[DFT (r2SCAN)] Ru2AlSi2 (space group P4/mmm), (110) surface: workfunction = 4.79 eV
[DFT (r2SCAN)] hexagonal KGa2Mo6N9 (space group P-6, no. 174) (remark: the magnetic order is undecided): total magnetic moment per atom = 0.09 μB per atom
[hybrid DFT (HSE06)] zinc-blende magnesium sulfide: calculated minimum direct band gap = 4.57 eV
[r2SCAN+rVV10] cubic Sn4Te3Se (space group Pm-3m, no. 221): density = 6.36 g/cm³, formation energy with respect to competing phases = 36 meV atom⁻¹, crystal binding energy relative to isolated atoms = 3.31 eV/atom, DOS at the Fermi level = 0.03 per eV per atom